DFT results

Crystal, Symmetry, Case, Method, Result
tetragonal AgRbO, #139, starting from the I-4m2 structure, PBEsol, E − E(I4/mmm) 0.00 meV atom⁻¹
tetragonal Al3Cu2Ag2, #107, -, WC, N(E) within ~0.2 eV of E_F 0.201 states/eV per atom